First-principles data

SnWMoS6, neutral V_S center (next to 1 Sn and 2 W) in a sheet, 27-atom cell
functional: LDA
electron affinity: 5.16 eV

tetragonal Nb2WCrC2(110) [P4mm], 11.1 Å film
functional: HISS
vacuum work function: 4.54 eV